Relaxed structures from a DFT study of the reaction O-H* + FeCp2 → O-Fe(C5H5)* + CpH (first ligand exchange) on α-cristobalite SiO2(101) with 4.9 single silanols per nm²

They can include metastable forms and reference structures, such as a clean host or a free molecule. Learned potentials proposed many of the starting structures, and made any amorphous part.

A slab (C10FeH26O64Si32, net moment 2 μB), relaxed in r2SCAN+rVV10 with the first 40 atoms held:
133
Lattice="12.8567 0 0 -2.0524 12.6918 0 0 0 27.5" pbc="T T F"
H 7.08 2.814 6
H 3.353 5.987 6
H -0.375 9.16 6
H 8.755 12.333 6
H 1.73 0.184 6.474
H 10.859 3.357 6.474
H 7.132 6.53 6.474
H 3.405 9.703 6.474
O 5.86 1.102 7.332
O 2.133 4.275 7.332
O 11.262 7.448 7.332
O 7.535 10.621 7.332
Si 6.589 2.542 7.355
Si 2.862 5.715 7.355
Si -0.866 8.888 7.355
Si 8.264 12.061 7.355
Si 2.254 0.295 7.843
O 9.267 0.518 7.773
Si 11.383 3.467 7.843
O 5.539 3.691 7.773
Si 7.656 6.64 7.843
O 1.812 6.864 7.773
Si 3.929 9.813 7.843
O 10.941 10.037 7.773
O 0 2.816 7.898
O 9.129 5.989 7.898
O 5.402 9.162 7.898
O 1.675 12.335 7.898
Si 5.232 0.017 8.345
O 2.383 1.84 8.29
Si 1.505 3.19 8.345
O 11.512 5.013 8.29
Si 10.634 6.363 8.345
O 7.785 8.186 8.29
Si 6.907 9.536 8.345
O 4.058 11.358 8.29
O 7.806 2.577 8.414
O 4.078 5.75 8.414
O 0.351 8.923 8.414
O 9.481 12.096 8.414
Si 9.107 1.722 8.847
O 10.408 2.678 8.862
Si 5.377 4.89 8.852
O 6.679 5.847 8.864
Si 1.649 8.065 8.854
O 2.954 9.017 8.865
Si 10.779 11.238 8.852
O -0.775 12.193 8.864
O 5.277 0.655 9.825
O 1.525 3.821 9.828
O 10.681 7.006 9.819
O 6.884 10.158 9.842
O 8.925 1.154 10.344
O 5.184 4.295 10.341
O 1.44 7.498 10.353
O 10.573 10.672 10.352
O 0.056 2.151 11.236
O 9.178 5.348 11.195
Si 9.986 6.75 11.243
O 1.764 11.643 11.169
Si 4.598 0.374 11.257
Si 0.855 3.562 11.266
O 5.459 8.524 11.323
Si 6.247 9.942 11.313
O 3.557 1.572 11.582
O -0.159 4.772 11.605
O 8.974 7.964 11.557
O 5.27 11.157 11.711
Si 9.373 1.389 11.878
Si 5.648 4.502 11.878
Si 1.915 7.686 11.891
Si 11.056 10.869 11.885
O 7.13 3.911 12.128
O 3.377 7.051 12.117
O -0.323 10.267 12.1
O 10.835 0.756 12.16
O 9.53 2.958 12.246
O 5.754 6.068 12.243
Si 8.67 4.319 12.346
O 2.037 9.248 12.291
Si 1.226 10.643 12.33
O -1.703 12.43 12.287
O 5.706 0.372 12.426
Si 12.387 1.125 12.383
O 2.015 3.561 12.393
O 11.126 6.748 12.389
Si 4.916 7.44 12.403
O 7.445 9.924 12.408
Si 3.339 2.691 12.733
Si -0.403 5.895 12.747
Si 8.764 9.052 12.735
O 8.291 0.67 12.82
O 4.606 3.696 12.818
O 0.857 6.904 12.838
O 10.022 10.067 12.838
Si 5.017 12.283 12.873
O -0.238 1.824 13.841
O 8.894 5.035 13.8
O 1.423 11.396 13.763
O 5.051 8.017 13.911
H 7.933 11.845 14.021
H 9.805 5.013 14.128
O 8.497 8.284 14.146
H 2.322 11.401 14.126
H 0.667 1.776 14.178
O 3.006 1.959 14.151
O -0.753 5.167 14.164
H 8.65 7.331 14.162
H 5.905 8.362 14.193
H 3.334 1.058 14.254
H -0.417 4.272 14.291
O 4.8 11.67 14.324
H 3.444 9.491 15.053
C 7.724 11.934 15.074
H 9.053 1.364 15.244
C 9.283 0.429 15.729
H 8.258 9.921 15.862
Fe 5.787 11.504 15.887
C 7.902 10.923 16.039
C 3.376 9.651 16.133
H 1.47 10.897 16.181
H 2.996 8.704 16.541
C 2.494 10.8 16.509
C 4.699 9.993 16.781
C 9.133 0.136 17.087
H 5.389 9.206 17.063
C 7.441 11.453 17.267
C 3.164 11.679 17.273
C 4.521 11.191 17.516
H 2.774 12.604 17.676
H 8.758 0.799 17.851
H 7.379 10.907 18.198
H 5.069 11.476 18.404

A slab (C10FeH26O64Si32), relaxed in r2SCAN+rVV10 with the first 40 atoms held:
133
Lattice="12.8567 0 0 -2.0524 12.6918 0 0 0 27.5" pbc="T T F"
H 7.08 2.814 6
H 3.353 5.987 6
H -0.375 9.16 6
H 8.755 12.333 6
H 1.73 0.184 6.474
H 10.859 3.357 6.474
H 7.132 6.53 6.474
H 3.405 9.703 6.474
O 5.86 1.102 7.332
O 2.133 4.275 7.332
O 11.262 7.448 7.332
O 7.535 10.621 7.332
Si 6.589 2.542 7.355
Si 2.862 5.715 7.355
Si -0.866 8.888 7.355
Si 8.264 12.061 7.355
Si 2.254 0.295 7.843
O 9.267 0.518 7.773
Si 11.383 3.467 7.843
O 5.539 3.691 7.773
Si 7.656 6.64 7.843
O 1.812 6.864 7.773
Si 3.929 9.813 7.843
O 10.941 10.037 7.773
O 0 2.816 7.898
O 9.129 5.989 7.898
O 5.402 9.162 7.898
O 1.675 12.335 7.898
Si 5.232 0.017 8.345
O 2.383 1.84 8.29
Si 1.505 3.19 8.345
O 11.512 5.013 8.29
Si 10.634 6.363 8.345
O 7.785 8.186 8.29
Si 6.907 9.536 8.345
O 4.058 11.358 8.29
O 7.806 2.577 8.414
O 4.078 5.75 8.414
O 0.351 8.923 8.414
O 9.481 12.096 8.414
Si 1.651 8.066 8.848
Si 10.783 11.241 8.848
Si 9.104 1.72 8.857
O 10.408 2.673 8.864
Si 5.373 4.892 8.851
O 6.681 5.842 8.865
O 2.953 9.02 8.864
O -0.773 12.196 8.862
O 5.26 0.659 9.822
O 1.531 3.832 9.822
O 10.658 6.969 9.842
O 6.936 10.147 9.84
O 5.129 4.331 10.345
O 1.449 7.495 10.344
O 10.612 10.671 10.349
O 8.905 1.161 10.361
O 0.066 2.169 11.227
O 5.486 8.45 11.234
O 1.764 11.66 11.217
Si 4.593 0.39 11.259
Si 0.861 3.579 11.262
O 9.185 5.332 11.294
Si 10.01 6.727 11.298
Si 6.271 9.867 11.281
O 3.564 1.582 11.606
O -0.153 4.787 11.598
O 9.017 7.957 11.631
O 5.251 11.072 11.625
Si 9.377 1.341 11.903
Si 5.642 4.482 11.872
Si 1.94 7.691 11.872
Si 11.082 10.901 11.88
O 7.11 3.84 12.009
O 10.858 0.738 12.113
O 3.405 7.053 12.088
O -0.309 10.277 12.151
O 9.472 2.896 12.335
O 5.781 6.038 12.31
O 2.071 9.254 12.268
O -1.655 12.464 12.259
O 5.757 0.395 12.381
Si 12.396 1.137 12.367
O 2.025 3.579 12.383
Si 8.623 4.267 12.387
O 11.164 6.712 12.432
Si 4.946 7.42 12.369
O 7.408 9.847 12.432
Si 1.247 10.638 12.371
O 8.345 0.511 12.835
Si 3.332 2.706 12.751
O 4.611 3.693 12.836
Si -0.339 5.885 12.779
O 0.89 6.934 12.831
Si 8.792 9.082 12.778
O 10.01 10.14 12.815
Si 5.016 12.215 12.751
O -0.287 1.827 13.83
O 5.108 8.129 13.83
O 1.488 11.337 13.826
O 8.774 4.873 13.883
H 8.605 5.808 14.033
H -0.878 8.652 14.087
H 2.402 11.306 14.148
H 0.617 1.902 14.165
O 2.98 1.983 14.166
O -0.421 5.173 14.228
O 8.589 8.358 14.22
O 4.638 11.511 14.172
H 3.313 1.088 14.299
H 12.056 4.289 14.27
H 5.935 7.98 14.3
H 5.014 10.642 14.35
H 9.348 8.369 14.827
H 2.115 8.419 14.982
C -1.22 8.776 15.102
H -0.912 10.961 15.464
H 11.115 6.683 15.717
C -1.241 10.002 15.834
C 11.163 7.733 15.966
C 1.833 8.377 16.023
H 1.287 6.229 16.298
C 1.402 7.213 16.726
Fe -0.053 8.629 16.732
H 2.005 10.51 16.683
C 1.778 9.483 16.923
C 10.862 8.323 17.234
C 11.14 9.721 17.15
H 11.038 10.435 17.952
C 1.083 7.599 18.062
H 10.513 7.797 18.109
C 1.315 9.002 18.184
H 0.701 6.95 18.834
H 1.141 9.6 19.066

A slab (C10FeH26O64Si32), relaxed in r2SCAN+rVV10 with the first 40 atoms held:
133
Lattice="12.8567 0 0 -2.0524 12.6918 0 0 0 27.5" pbc="T T F"
H 7.08 2.814 6
H 3.353 5.987 6
H -0.375 9.16 6
H 8.755 12.333 6
H 1.73 0.184 6.474
H 10.859 3.357 6.474
H 7.132 6.53 6.474
H 3.405 9.703 6.474
O 5.86 1.102 7.332
O 2.133 4.275 7.332
O 11.262 7.448 7.332
O 7.535 10.621 7.332
Si 6.589 2.542 7.355
Si 2.862 5.715 7.355
Si -0.866 8.888 7.355
Si 8.264 12.061 7.355
Si 2.254 0.295 7.843
O 9.267 0.518 7.773
Si 11.383 3.467 7.843
O 5.539 3.691 7.773
Si 7.656 6.64 7.843
O 1.812 6.864 7.773
Si 3.929 9.813 7.843
O 10.941 10.037 7.773
O 0 2.816 7.898
O 9.129 5.989 7.898
O 5.402 9.162 7.898
O 1.675 12.335 7.898
Si 5.232 0.017 8.345
O 2.383 1.84 8.29
Si 1.505 3.19 8.345
O 11.512 5.013 8.29
Si 10.634 6.363 8.345
O 7.785 8.186 8.29
Si 6.907 9.536 8.345
O 4.058 11.358 8.29
O 7.806 2.577 8.414
O 4.078 5.75 8.414
O 0.351 8.923 8.414
O 9.481 12.096 8.414
Si 9.101 1.719 8.851
O 10.408 2.669 8.865
Si 5.38 4.894 8.851
O 6.681 5.85 8.862
Si 1.65 8.063 8.851
O 2.951 9.021 8.863
Si 10.78 11.237 8.854
O -0.776 12.195 8.865
O 5.225 0.661 9.826
O 1.527 3.81 9.835
O 10.671 7.006 9.821
O 6.943 10.187 9.818
O 8.867 1.152 10.345
O 1.462 7.467 10.341
O 5.206 4.33 10.352
O 10.597 10.659 10.355
O 9.244 5.322 11.236
O 5.456 8.531 11.204
Si 6.255 9.939 11.249
Si 4.569 0.444 11.284
O 0.038 2.197 11.281
Si 0.868 3.59 11.288
Si 10.004 6.751 11.261
O 1.713 11.727 11.272
O 3.576 1.662 11.647
O -0.129 4.823 11.604
O 8.968 7.951 11.579
O 5.245 11.149 11.58
Si 9.364 1.337 11.874
Si 5.687 4.563 11.882
Si 1.941 7.704 11.87
Si 11.051 10.868 11.896
O 10.83 0.688 12.046
O 7.156 3.948 12.135
O 3.413 7.097 12.126
O 5.813 6.134 12.242
O 2.056 9.278 12.193
O -0.333 10.274 12.177
O 9.51 2.896 12.274
O -1.717 12.437 12.277
O 5.751 0.437 12.385
Si 12.351 1.124 12.363
O 2.017 3.595 12.422
Si 8.708 4.293 12.378
O 11.157 6.796 12.395
Si 4.956 7.495 12.353
O 7.411 9.936 12.384
Si 1.226 10.647 12.383
Si 8.729 9.065 12.729
Si 5.006 12.254 12.743
O 8.332 0.556 12.845
Si 3.378 2.793 12.803
O 4.627 3.815 12.833
Si -0.373 5.939 12.754
O 0.89 6.946 12.842
O 9.996 10.069 12.836
O 12.544 1.844 13.809
O 8.944 4.992 13.834
O 5.178 8.205 13.807
O 1.457 11.244 13.872
O 8.38 8.317 14.136
H 2.369 11.423 14.139
O 4.667 11.501 14.147
H 9.847 4.943 14.177
O -0.726 5.217 14.169
H 8.704 7.414 14.242
H 6.078 8.15 14.156
H 4.94 10.579 14.231
O 3.286 2.162 14.286
H -0.262 4.401 14.383
H 2.548 1.587 14.51
H -0.749 12.119 14.459
H 12.56 1.277 14.594
H -0.71 9.035 14.699
H 9.559 11.87 15.36
C -1.086 12.272 15.47
C -0.83 9.083 15.771
H 9.821 8.828 16.04
C 10.423 12.139 15.952
C 10.795 8.969 16.483
H 1.244 9.508 16.488
C -0.242 12.547 16.59
H 0.83 12.665 16.556
C 0.205 9.333 16.72
Fe -1.212 10.784 16.814
C 10.447 12.328 17.369
C -1.06 12.581 17.758
C 11.069 9.147 17.872
C -0.386 9.373 18.019
H 9.598 12.258 18.03
H 10.339 9.147 18.667
H 1.339 0.044 18.768
H 0.13 9.572 18.945

A slab (C10FeH26O64Si32), relaxed in r2SCAN+rVV10 with the first 40 atoms held:
133
Lattice="12.8567 0 0 -2.0524 12.6918 0 0 0 27.5" pbc="T T F"
H 7.08 2.814 6
H 3.353 5.987 6
H -0.375 9.16 6
H 8.755 12.333 6
H 1.73 0.184 6.474
H 10.859 3.357 6.474
H 7.132 6.53 6.474
H 3.405 9.703 6.474
O 5.86 1.102 7.332
O 2.133 4.275 7.332
O 11.262 7.448 7.332
O 7.535 10.621 7.332
Si 6.589 2.542 7.355
Si 2.862 5.715 7.355
Si -0.866 8.888 7.355
Si 8.264 12.061 7.355
Si 2.254 0.295 7.843
O 9.267 0.518 7.773
Si 11.383 3.467 7.843
O 5.539 3.691 7.773
Si 7.656 6.64 7.843
O 1.812 6.864 7.773
Si 3.929 9.813 7.843
O 10.941 10.037 7.773
O 0 2.816 7.898
O 9.129 5.989 7.898
O 5.402 9.162 7.898
O 1.675 12.335 7.898
Si 5.232 0.017 8.345
O 2.383 1.84 8.29
Si 1.505 3.19 8.345
O 11.512 5.013 8.29
Si 10.634 6.363 8.345
O 7.785 8.186 8.29
Si 6.907 9.536 8.345
O 4.058 11.358 8.29
O 7.806 2.577 8.414
O 4.078 5.75 8.414
O 0.351 8.923 8.414
O 9.481 12.096 8.414
Si 9.107 1.723 8.845
O 10.409 2.677 8.863
Si 5.378 4.89 8.85
O 6.678 5.849 8.863
Si 1.65 8.064 8.854
O 2.952 9.02 8.864
Si 10.78 11.239 8.856
O -0.774 12.192 8.863
O 5.252 0.643 9.831
O 1.531 3.828 9.824
O 10.671 7.013 9.817
O 6.892 10.167 9.835
O 8.916 1.157 10.342
O 5.193 4.286 10.336
O 1.455 7.486 10.351
O 10.585 10.684 10.364
O 0.091 2.151 11.239
O 9.171 5.367 11.204
Si 9.982 6.768 11.248
O 1.728 11.676 11.248
Si 4.571 0.399 11.269
Si 0.863 3.576 11.266
O 5.434 8.548 11.301
Si 6.24 9.951 11.296
O 3.559 1.615 11.593
O -0.167 4.776 11.593
O 8.972 7.983 11.57
O 5.264 11.184 11.665
Si 9.405 1.403 11.863
Si 5.665 4.514 11.869
Si 1.922 7.681 11.891
Si 11.055 10.877 11.904
O 10.861 0.763 12.109
O 7.141 3.912 12.131
O 3.389 7.064 12.138
O -0.332 10.261 12.142
O 9.548 2.97 12.226
O 5.782 6.087 12.197
O 2.038 9.247 12.271
O -1.689 12.435 12.314
O 5.713 0.412 12.413
Si 12.404 1.134 12.386
O 2.022 3.605 12.395
Si 8.681 4.325 12.35
O 11.13 6.762 12.386
Si 4.934 7.448 12.391
O 7.426 9.95 12.401
Si 1.216 10.63 12.383
Si 3.343 2.738 12.745
Si -0.405 5.896 12.741
Si 8.741 9.075 12.743
O 8.328 0.674 12.817
O 4.617 3.734 12.822
O 0.861 6.897 12.832
O 10.006 10.078 12.846
Si 5.032 12.334 12.789
O -0.258 1.859 13.833
O 8.91 5.022 13.809
O 1.439 11.309 13.849
O 5.146 8.022 13.893
H 9.815 4.974 14.149
O 8.421 8.314 14.148
H 7.863 11.716 14.1
O 3.016 2.017 14.166
O -0.761 5.163 14.152
H 8.713 7.397 14.223
H 6.061 8.083 14.195
H 2.308 11.182 14.249
H 3.406 1.15 14.321
H 0.602 1.736 14.255
H -0.426 4.267 14.28
O 4.779 11.726 14.267
H 5.532 11.581 14.86
C 8.162 12.077 15.071
H 8.812 1.093 15.444
H 9.829 10.691 15.612
H 5.611 9.643 15.731
C 9.637 0.484 15.779
C 9.219 11.544 15.865
C 6.035 10.025 16.648
Fe 7.464 11.467 16.887
C 10.34 0.628 17.011
H 7.802 8.701 16.984
C 9.298 12.314 17.063
H 4.669 11.729 17.156
C 7.175 9.507 17.329
C 5.523 11.119 17.412
H 10.126 1.352 17.781
H 9.978 12.141 17.882
C 7.361 10.272 18.518
C 6.343 11.27 18.567
H 8.156 10.143 19.236
H 6.23 12.023 19.331

A slab (C10FeH26O64Si32), relaxed in r2SCAN+rVV10 with the first 40 atoms held:
133
Lattice="12.8567 0 0 -2.0524 12.6918 0 0 0 27.5" pbc="T T F"
H 7.08 2.814 6
H 3.353 5.987 6
H -0.375 9.16 6
H 8.755 12.333 6
H 1.73 0.184 6.474
H 10.859 3.357 6.474
H 7.132 6.53 6.474
H 3.405 9.703 6.474
O 5.86 1.102 7.332
O 2.133 4.275 7.332
O 11.262 7.448 7.332
O 7.535 10.621 7.332
Si 6.589 2.542 7.355
Si 2.862 5.715 7.355
Si -0.866 8.888 7.355
Si 8.264 12.061 7.355
Si 2.254 0.294 7.843
O 9.266 0.518 7.774
Si 11.383 3.467 7.843
O 5.539 3.691 7.774
Si 7.656 6.64 7.843
O 1.812 6.864 7.774
Si 3.929 9.813 7.843
O 10.942 10.037 7.774
O 0 2.816 7.898
O 9.129 5.989 7.898
O 5.402 9.162 7.898
O 1.675 12.335 7.898
Si 5.232 0.017 8.345
O 2.383 1.84 8.29
Si 1.505 3.19 8.345
O 11.512 5.013 8.29
Si 10.634 6.363 8.345
O 7.785 8.186 8.29
Si 6.907 9.536 8.345
O 4.058 11.358 8.29
O 7.806 2.577 8.414
O 4.078 5.75 8.414
O 0.351 8.923 8.414
O 9.48 12.096 8.414
Si 10.777 11.242 8.839
Si 9.107 1.718 8.851
O 10.407 2.677 8.863
Si 5.376 4.891 8.855
O 6.68 5.845 8.864
Si 1.649 8.065 8.854
O 2.952 9.019 8.865
O -0.772 12.19 8.866
O 5.266 0.627 9.838
O 1.556 3.84 9.818
O 10.641 6.988 9.837
O 6.93 10.161 9.833
O 8.937 1.124 10.342
O 10.54 10.67 10.324
O 5.174 4.322 10.354
O 1.443 7.503 10.357
O 0.12 2.14 11.196
O 5.487 8.48 11.24
Si 4.646 0.382 11.305
Si 0.891 3.561 11.252
O 9.209 5.345 11.296
Si 10.004 6.753 11.302
Si 6.275 9.897 11.282
O 1.799 11.662 11.311
O 3.62 1.588 11.632
O -0.146 4.748 11.593
O 5.26 11.099 11.642
O 9.021 7.973 11.677
Si 11.083 10.874 11.827
Si 9.434 1.339 11.869
Si 5.676 4.505 11.885
Si 1.935 7.671 11.89
O -0.321 10.187 11.969
O 10.915 0.731 12.102
O 7.143 3.869 12.081
O 3.412 7.061 12.088
O 9.549 2.908 12.224
O -1.595 12.43 12.226
Si 12.461 1.106 12.338
O 5.794 6.066 12.285
O 2.03 9.223 12.337
O 5.812 0.402 12.421
O 2.043 3.572 12.388
Si 8.678 4.259 12.384
O 11.19 6.743 12.409
Si 4.953 7.44 12.366
O 7.424 9.885 12.418
Si 1.191 10.605 12.369
O 8.398 0.562 12.826
Si 3.369 2.721 12.759
O 4.631 3.726 12.847
Si -0.359 5.858 12.751
O 0.912 6.856 12.845
Si 8.793 9.122 12.802
O 10.039 10.152 12.818
Si 5.088 12.236 12.793
O -0.165 1.8 13.8
O 5.098 8.135 13.834
O 1.279 11.322 13.825
O 8.804 4.851 13.887
H -0.743 8.77 14.004
H 0.748 1.78 14.123
O 3.006 2.012 14.182
H -0.424 4.181 14.229
H 9.691 4.994 14.233
O -0.658 5.116 14.17
H 5.949 8.049 14.279
O 8.562 8.506 14.281
H 4.841 10.603 14.297
O 4.923 11.561 14.253
H 3.437 1.17 14.366
H 1.038 10.787 14.599
H 9.336 8.384 14.842
H 2.535 8.87 14.844
C -0.993 8.933 15.04
H -1.047 11.17 15.223
C -1.138 10.199 15.69
H 11.695 6.848 15.837
C 2.226 8.913 15.877
C -1.24 7.911 16.009
H 2.303 11.103 16.348
H 1.856 6.766 16.369
Fe 0.314 9.079 16.588
C 1.886 7.795 16.692
C 2.092 10.093 16.671
C -1.461 9.959 17.057
C 11.33 8.549 17.254
H -1.611 10.713 17.814
C 1.544 8.281 17.988
C 1.665 9.702 17.974
H 11.136 8.049 18.191
H 1.21 7.682 18.821
H 1.451 10.365 18.797

A slab (C5FeH20O64Si32), relaxed in r2SCAN+rVV10 with the first 40 atoms held:
122
Lattice="12.8567 0 0 -2.0524 12.6918 0 0 0 27.5" pbc="T T F"
H 7.08 2.814 6
H 3.353 5.987 6
H -0.375 9.16 6
H 8.755 12.333 6
H 1.73 0.184 6.474
H 10.859 3.357 6.474
H 7.132 6.53 6.474
H 3.405 9.703 6.474
O 5.86 1.102 7.332
O 2.133 4.275 7.332
O 11.262 7.448 7.332
O 7.535 10.621 7.332
Si 6.589 2.542 7.355
Si 2.862 5.715 7.355
Si -0.866 8.888 7.355
Si 8.264 12.061 7.355
Si 2.254 0.295 7.843
O 9.267 0.518 7.773
Si 11.383 3.467 7.843
O 5.539 3.691 7.773
Si 7.656 6.64 7.843
O 1.812 6.864 7.773
Si 3.929 9.813 7.843
O 10.941 10.037 7.773
O 0 2.816 7.898
O 9.129 5.989 7.898
O 5.402 9.162 7.898
O 1.675 12.335 7.898
Si 5.232 0.017 8.345
O 2.383 1.84 8.29
Si 1.505 3.19 8.345
O 11.512 5.013 8.29
Si 10.634 6.363 8.345
O 7.785 8.186 8.29
Si 6.907 9.536 8.345
O 4.058 11.358 8.29
O 7.806 2.577 8.414
O 4.078 5.75 8.414
O 0.351 8.923 8.414
O 9.481 12.096 8.414
Si 9.104 1.719 8.853
O 10.406 2.675 8.864
Si 5.377 4.889 8.853
O 6.678 5.848 8.864
Si 1.652 8.067 8.857
O 2.956 9.019 8.862
Si 10.783 11.238 8.854
O -0.778 12.199 8.861
O 5.266 0.7 9.796
O 1.517 3.823 9.831
O 10.644 7 9.826
O 6.897 10.177 9.829
O 5.182 4.299 10.344
O 8.915 1.147 10.357
O 1.475 7.509 10.364
O 10.608 10.662 10.354
O 1.699 11.721 11.122
Si 4.525 0.444 11.198
O -0.014 2.232 11.259
Si 0.83 3.616 11.272
O 9.143 5.382 11.254
Si 9.953 6.786 11.263
O 5.448 8.542 11.291
Si 6.232 9.957 11.279
O 3.509 1.661 11.497
O -0.141 4.867 11.59
O 8.955 8.017 11.58
O 5.21 11.167 11.62
Si 9.363 1.381 11.896
Si 5.618 4.517 11.889
Si 1.911 7.778 11.905
Si 11.079 10.906 11.89
O 10.823 0.772 12.194
O 7.096 3.933 12.171
O 5.719 6.088 12.236
O 3.368 7.152 12.218
O 2.036 9.342 12.249
O -0.307 10.334 12.183
O -1.702 12.485 12.225
O 5.696 0.507 12.321
O 9.472 2.951 12.252
Si 12.375 1.161 12.39
O 1.972 3.591 12.421
Si 8.64 4.328 12.387
O 11.103 6.8 12.401
Si 4.93 7.482 12.413
O 7.407 10.003 12.394
Si 1.253 10.763 12.382
Si 3.301 2.708 12.717
Si -0.404 5.974 12.744
Si 8.735 9.138 12.731
Si 4.941 12.343 12.693
O 8.291 0.601 12.839
O 4.561 3.723 12.824
O 0.834 7.009 12.847
O 10.008 10.127 12.831
O 1.654 11.555 13.702
O -0.222 1.811 13.863
O 8.885 4.999 13.853
O 5.22 8.099 13.891
H 3.294 0.94 14.083
O 3.012 1.872 14.083
O 8.379 8.408 14.147
H 0.693 1.759 14.173
H 9.796 4.964 14.175
O -0.739 5.238 14.159
H 6.15 8.113 14.158
O 4.538 11.665 14.157
H -0.322 4.387 14.331
H 8.779 7.548 14.317
H 5.227 11.155 14.597
Fe 2.782 10.951 15.089
H 3.046 8.243 15.287
H 0.611 9.38 15.582
C 2.82 9.129 15.862
C 1.531 9.731 16.024
C 3.782 9.949 16.528
H 4.847 9.765 16.563
C 1.707 10.947 16.744
H 0.941 11.678 16.954
C 3.104 11.083 17.052
H 3.561 11.926 17.549

A slab (C5FeH20O64Si32), relaxed in r2SCAN+rVV10 with the first 40 atoms held:
122
Lattice="12.8567 0 0 -2.0524 12.6918 0 0 0 27.5" pbc="T T F"
H 7.08 2.814 6
H 3.353 5.987 6
H -0.375 9.16 6
H 8.755 12.333 6
H 1.73 0.184 6.474
H 10.859 3.357 6.474
H 7.132 6.53 6.474
H 3.405 9.703 6.474
O 5.86 1.102 7.332
O 2.133 4.275 7.332
O 11.262 7.448 7.332
O 7.535 10.621 7.332
Si 6.589 2.542 7.355
Si 2.862 5.715 7.355
Si -0.866 8.888 7.355
Si 8.264 12.061 7.355
Si 2.254 0.295 7.843
O 9.267 0.518 7.773
Si 11.383 3.467 7.843
O 5.539 3.691 7.773
Si 7.656 6.64 7.843
O 1.812 6.864 7.773
Si 3.929 9.813 7.843
O 10.941 10.037 7.773
O 0 2.816 7.898
O 9.129 5.989 7.898
O 5.402 9.162 7.898
O 1.675 12.335 7.898
Si 5.232 0.017 8.345
O 2.383 1.84 8.29
Si 1.505 3.19 8.345
O 11.512 5.013 8.29
Si 10.634 6.363 8.345
O 7.785 8.186 8.29
Si 6.907 9.536 8.345
O 4.058 11.358 8.29
O 7.806 2.577 8.414
O 4.078 5.75 8.414
O 0.351 8.923 8.414
O 9.481 12.096 8.414
Si 9.105 1.72 8.852
O 10.406 2.675 8.864
Si 5.377 4.889 8.853
O 6.678 5.848 8.864
Si 1.652 8.067 8.858
O 2.956 9.019 8.861
Si 10.782 11.238 8.853
O -0.778 12.198 8.861
O 5.272 0.693 9.799
O 1.517 3.823 9.831
O 10.645 7.001 9.826
O 6.899 10.174 9.83
O 5.182 4.297 10.344
O 8.918 1.147 10.355
O 1.476 7.515 10.368
O 10.594 10.662 10.351
O 1.698 11.714 11.118
Si 4.527 0.435 11.2
O -0.009 2.228 11.259
Si 0.834 3.613 11.273
O 9.142 5.381 11.251
Si 9.954 6.784 11.262
O 5.448 8.538 11.291
Si 6.233 9.952 11.278
O 3.514 1.655 11.494
O -0.137 4.864 11.594
O 8.955 8.014 11.581
O 5.214 11.165 11.616
Si 9.368 1.383 11.893
Si 5.617 4.512 11.889
Si 1.91 7.783 11.91
Si 11.071 10.902 11.884
O 10.826 0.772 12.194
O 7.097 3.931 12.168
O 5.714 6.083 12.237
O 3.366 7.155 12.223
O -0.316 10.319 12.159
O -1.701 12.479 12.223
O 5.692 0.489 12.332
O 9.476 2.952 12.25
O 2.034 9.346 12.262
Si 12.379 1.157 12.39
O 1.978 3.585 12.421
Si 8.641 4.328 12.384
O 11.103 6.796 12.401
Si 4.93 7.48 12.415
O 7.404 9.998 12.397
Si 1.236 10.763 12.379
Si 3.304 2.698 12.718
Si -0.402 5.973 12.746
Si 8.733 9.133 12.732
Si 4.95 12.339 12.693
O 8.293 0.604 12.835
O 4.564 3.713 12.825
O 0.833 7.011 12.849
O 10.004 10.125 12.832
O 1.601 11.563 13.704
O -0.216 1.805 13.863
O 8.884 5 13.851
O 5.226 8.096 13.893
H 3.273 0.917 14.067
O 3.013 1.856 14.078
O 8.378 8.402 14.148
H 0.7 1.752 14.173
H 9.795 4.964 14.173
O -0.735 5.239 14.163
H 6.158 8.109 14.153
O 4.575 11.654 14.163
H -0.319 4.388 14.335
H 8.775 7.541 14.316
H 5.277 11.143 14.579
Fe 2.794 10.912 15.046
H 2.879 8.05 15.299
H 0.547 9.337 15.678
C 2.734 8.952 15.873
C 1.506 9.631 16.079
H 4.81 9.46 16.49
C 3.759 9.713 16.493
C 1.768 10.814 16.836
C 3.168 10.861 17.097
H 1.037 11.55 17.136
H 3.689 11.633 17.643
